glassy Ga29Se71 by r2SCAN with HSE06's shift (remark: a learned potential made the glass) => refractive index at 1550 nm 2.630